Calculated properties

r2SCAN+rVV10 run on a single Ni adatom on Al(110) (remark: the adatom is metastable, as it's lower once it enters or rearranges the surface) finished: nearest-neighbor Al distance at the lowest-energy site = 2.27 Å, elevation above the unadsorbed surface's outermost atom at the energetically lowest site = 0.75 Å, QTAIM (Bader) charge at the minimum-energy site = -2.39 e, adatom local spin magnetic moment, magnitude, by Hirshfeld analysis at the energetically most favorable site = 0.00 Bohr magnetons
r2SCAN with semicore states run on amorphous indium gallium oxide with an atomic In:Ga ratio of 2:1, O atom (bonded to 2 In and 1 Ga at 1.83 to 2.16 Å), quenched structure 6, no defects (remark: such values missed their lab check; a learned potential made the glass) finished: ¹⁷O C_Q = 5.74 MHz
r2SCAN+rVV10 run on GaN(0001):Cl (3 Cl per 4 top Ga), etch step *GaCl2 + *N + HF(g) + HF(g) → *GaCl2-F + *N-H + HF(g), where F is shared with Ga and Ga (HF splitting its H-F bond over GaCl2 and N, with a second HF as the proton's relay), surface unit cell of 1.05 nm² (remark: not checked against measurements; a higher saddle may lie on the way; other bonds change too; the polar slab has an unscreened field; the saddle covers only a later part of the step) finished: activation barrier relative to the adsorbed state = 1.86 eV, TS energy relative to separated reactants = 0.66 eV, overall barrier including desorption (largest rise from any state to a later one) = 1.86 eV
r2SCAN with a full core hole run on amorphous Ga-Zn oxide (Ga:Zn = 5:1), O atom (neighbours Ga at 1.91 Å (which has 4 O), Ga at 1.93 Å (4 O), Ga at 2.00 Å (4 O); 2.1 Å from the defect) at an O vacancy (charge +2; the missing O was bonded to 3 Ga; nearest metals Ga at 1.9 Å, Ga at 2.8 Å, Ga at 2.9 Å, Ga at 3.1 Å and Ga at 3.6 Å) (remark: such values missed their lab check; a learned potential made the glass; includes a lasting rearrangement of the glass) finished: chemical shift of the O K absorption edge onset vs. the same atom with the defect absent = 1.15 eV, O K-edge NEXAFS centroid shift referenced to the same atom without the defect = -0.07 eV
DD-r2SCAN run on HfZrO₄ (No. 7), O vacancy adjacent to Y incorporated on the Zr sublattice (VO–YZr), O position, neighbour shell 1 Hf + 2 Zr averaging 2.11 Å, spin moment 1 μB at q = 0, 0 μB at q = -1, metastable at q = -1 (remark: the pair isn't bound at some charges; the host also self-traps holes; such values missed their lab check) finished: free-to-bound emission linewidth at 0 K (hole capture in charge state -1) = 0.50 eV
r2SCAN on r2SCAN+rVV10 geometries run on hydroxylated monoclinic ZrO2(-111), with 4.5 bridging OH per nm², Zr atom (in C7H11NZr; bonded to N and 5 C, and to 3 O of the surface) of the adsorbed product of the step O-H* + O-Zr(C5H5)(NMe2)2* → (O)2Zr(C5H5)(NMe2)* + HNMe2 (earlier: ZrCp(NMe2)3 binds at O-H and loses NMe2 as HNMe2), coverage 0.75 per nm² (remark: the product may have lower forms) finished: net Bader charge of the zirconium atom in the ground state = 2.40 e, Bader atomic charge q(Zr) in the core-hole final state, hole charge counted = 2.33 e, Bader electrons gained by the adsorbate upon core-hole creation (overestimates the charge transfer) = 0.50
rev-vdW-DF2 run on a 2-atom Ni cluster on bare rutile TiO2(110), lowest form found, unreacted with the surface (remark: the same calculation in r2SCAN+rVV10 missed its lab check; the program warned about an electronic state; depends on the slab's thickness) finished: E_b/n relative to isolated gas-phase atoms (positive = bound) = 2.90 eV
PBEsol ΔSCF on r2SCAN+rVV10 geometries run on bare Mo(110), C atom (bonded to H, 2 C and Ru; one of 4 alike) of intact adsorbed (2,4-dimethylpentadienyl)(ethylcyclopentadienyl)ruthenium, coverage 0.89 per nm² (remark: its lab check passed, but had no case like this; partly dissociated, with a bond stretched by over 18%; a charge-transfer final state, so the main line may lie higher) finished: C 1s binding energy (referenced to the Fermi level, calibrated to one measured line) = 284.74 eV
r2SCAN ΔSCF run on amorphous HfO₂ sandwiched between TiN(001) electrodes, Ti atom (bonded to 5 N at 2.03 to 2.12 Å and 1 O at 2.21 Å; bonded to the added O; 4.2 Å into the electrode from the electrode's outer plane) at O on N's site (4.2 Å into the electrode from the electrode's outer plane) in a stack (remark: atoms' shifts narrowly missed their lab check; one small model of the interface; the stack has a lower, rebuilt form) finished: E_B(Ti 2p, with defect) − E_B(Ti 2p, same atom without defect) = -0.04 eV
r2SCAN with HSE06 band edges run on zinc blende AlAs, Re incorporated on the Al sublattice (ReAl) (remark: spin-orbit coupling matters here, and is left out; less sure for a partly filled d or f shell; a charge may not be stable) finished: (0/-1) level relative to the valence band maximum = 2.04 eV, (0/-1) level's depth below the conduction band minimum = 0.05 eV
HSE run on Al8SbAs7 (F-43m), vanadium (V, which isn't a vacancy) on Al's site, an ordered alloy, on the 16e site with 3 As + 1 Sb neighbours at a mean 2.49 Å finished: nearest-neighbour V–As distance, charge state 0 = 2.47 Å, off-center displacement of V (charge state 0) = 0.08 Å, nearest-neighbour V–As distance, charge state -1 = 2.51 Å, off-center displacement of V (charge state -1) = 0.22 Å
HSE run on O_i near the SiO₂/4H-SiC(11̄00) interface, 0.1 Å from interface 2 on the a-SiO₂ side, q = +2: 1 C + 2 Si neighbours, q = -2: 2 Si neighbours (remark: one site in one model; this method missed its lab check) finished: thermodynamic transition level ε(+1/0) relative to the valence band maximum of amorphous SiO₂ = 3.49 eV, energy from the +1/0 transition level up to the amorphous SiO₂ CBM = 3.99 eV
rev-vdW-DF2 run on RhCl₃* dissociation to RhCl₂* + Cl* on CH₃/Rh(111) with 7.0 CH₃ species/nm², 1.01 nm² surface supercell (remark: this method missed its lab check on clean surfaces' barriers; the saddle has no imaginary mode on a rigid slab; the clean surface's value is doubtful) finished: transition-state energy relative to that on the clean surface, both referenced to the gas phase = 1.56 eV
r2SCAN+rVV10 run on clean cobalt (0001) surface, reaction CoCp2 → Co(C5H5)* + C5H5* (dissociative adsorption), surface cell area 0.84 nm² (remark: the saddle covers only part of the step) finished: difference in zero-point energy between the transition state and the adsorbed state = -0.04 eV, ZPE(TS) − ZPE(separated reactants) = -0.04 eV
HSE06 at r2SCAN's lattice run on 2H-AlN, Al vacancy adjacent to B incorporated on the Al sublattice (VAl–BAl), charge 0, C1 symmetry, atom: the defect's B, with 4 N as neighbours (remark: the ground state's spin is unsure) finished: highest single-atom vibrational wavenumber with all other atoms frozen = 732 1/cm
r2SCAN on HSE06 geometries run on 4H-SiC, vanadium incorporated on the Si sublattice adjacent to F incorporated on the C sublattice, 4H polytype, charge +2, spin 1, on the hexagonal site of C and the quasi-cubic site of Si, about C1 symmetry, nucleus: C with 3 Si at 1.85 to 1.86 Å and 1 V at 1.99 Å, 1.99 Å from the atom with the most spin finished: atomic spin population (Voronoi partitioning) = -0.015 electrons
GGA-PBEsol run on Si(110) slab with H atoms on the remaining surface sites, band of the bend of SiH bonded to three Si (4 modes per cell) beside the reacting site before the step Ge2H6(g) → GeH3* + GeH3* (at two bonded surface atoms (bare Si and bare Ge)), 1.3 nm² supercell (remark: not checked against measurements) finished: IR intensity per cell with the field normal to the surface = 1.6 km/mol
GGA-PBEsol run on fluorinated α-Al2O3(0001), with 15.3 bridging F per nm², band of the Al-F stretch of F bonded to two Al (mixed with the symmetric Al-F stretch of F bonded to two Al; motion of the slab's own bonds; 20 modes per cell), 1.4 nm² supercell (remark: such values missed their lab check in r2SCAN+rVV10) finished: harmonic band position averaged over modes with intensities as weights = 636 1/cm
PBEsol ΔSCF on r2SCAN+rVV10 geometries run on pristine tungsten (110) substrate, Cl atom (bonded to Zr, and to W of the surface; one of 3 alike) of intact adsorbed ZrCl4, θ = 0.88 nm⁻² (remark: its lab check passed, but had no case like this; partly dissociated, with a bond stretched by over 18%) finished: Cl 2p3/2 binding energy (referenced to the Fermi level, calibrated to one measured line) = 198.98 eV
rev-vdW-DF2 run on CH₃ adsorbate on RhSi(011) in the MnP structure type (axis setting b < a < c), Si-terminated and precovered with 10.1 F atoms per nm², 1.58 nm² surface supercell (remark: the surface itself rearranges; the layer rearranges into a higher form than its reference, and a lower one may exist; an adsorbed state may be short-lived; the layer has a lower arrangement that the search missed; may include a further rebuilding of the surface) finished: q_ads (Bader) = -0.55 e, work function shift upon adsorption = -0.22 eV, maximum harmonic vibrational wavenumber of the adsorbate = 3035 1/cm
RPBE ΔSCF on r2SCAN+rVV10 geometries run on pristine ruthenium (0001) substrate, C atom (bonded to H and 2 C, and to Ru of the surface; one of 4 alike) of intact adsorbed CpH, θ = 0.99 nm⁻² (remark: not checked against measurements) finished: core-level C 1s binding-energy shift (relative to C bonded to H and 2 C in gaseous CpH, a mean over 4 such atoms, after adding the adsorbate-free surface's work function) = -1.22 eV
RPBE//rev-vdW-DF2 run on the reaction Ir(cod)(Cp)* → Ir(cyclo[CCH2CH2CHCHCH2CH2CH])(Cp)* + H* on Ir(111) precovered with 1.2 (Cp) per nm², 1.61 nm² cell, cod: 1,5-cyclooctadiene (remark: the reactant is unbound in this method, so this means little) finished: forward barrier E_a,fwd, referenced to the adsorbed reactant = 1.01 eV
r²SCAN run on amorphous indium gallium oxide with an atomic In:Ga ratio of 1:2, O atom (bonded to 1 In and 2 Ga; 3.55 Å from the defect) at interstitial H (charge -1; as H on metal; nearest metals Ga at 1.5 Å, Ga at 2.5 Å, Ga at 3.0 Å, Ga at 3.1 Å and Ga at 3.3 Å) (remark: not checked against measurements; a learned potential made the glass; usually not the lowest form at this charge; without the cell's charged background, about 0.2 eV higher per unit of positive charge; with the core hole its sign may differ) finished: initial-state O 1s binding energy relative to the average for oxygen in the defect-free film = 0.54 eV, ΔE_B(O 1s, initial state) with respect to the same site in the defect-free cell = 0.17 eV
DD-RSH-CAM run on beta-Si₃N₄, Ba incorporated on the Si sublattice (BaSi) finished: (+1/0) level relative to the valence band maximum = 1.25 eV, (+1/0) level's depth below the conduction band minimum = 5.63 eV, (0/-1) level relative to the valence band maximum = 1.84 eV, (0/-1) level's depth below the conduction band minimum = 5.03 eV